Within rev-vdW-DF2, H_ad on Cp/Rh(111) with a Cp surface density of 1.9 nm⁻² (slab cell with a surface area of 1.57 nm²) is found to have a d(H_ads–Rh_surf), shortest of 1.85 Å.